Computed values

1. FeCo₆Pd in P3m1, #156, (112̄0) face, 3.8 Å thin film: r2SCAN meta-GGA work function 4.43 eV
2. FePt in C2/m, #12, (100) face, 13.0 Å thin film: PBEsol+DMFT largest long-lived d-shell local moment in the paramagnetic state 2.783 Bohr magnetons, largest unscreened (instantaneous) d-shell local moment 2.949 Bohr magnetons
3. Na2CdSnCl6 in R3, S substituting for Cl (site 1 of 2), 1 in 24: r²SCAN+D3(BJ)-ATM (remark: doubtful: it includes the strain energy of another functional's geometry) substitution energy E_sub 2.24 eV
4. Pd₅PtCu₄ in P2/m, #10: DFT (PBEsol) average bond length from Pt to its 12 closest atoms 2.739 angstrom, average bond length from Pd to its 12 closest atoms 2.702 angstrom